First-principles data

With HSE, we obtain for In on Zn's site next to a vacancy of Zn in wurtzite ZnO in P63mc (charge 0, spin 1/2, about C1 symmetry, nucleus: Zn with 4 O at 1.93 to 2.00 Å, 2.0 Å from the atom with the most spin) (remark: the isotropic part lacks core polarization) a ⁶⁷Zn A-tensor principal value closest to zero of -16.5 MHz, a principal component of A(⁶⁷Zn) with the second-largest absolute value of -17.4 MHz and a ⁶⁷Zn HFC tensor eigenvalue of greatest magnitude of -22.1 MHz.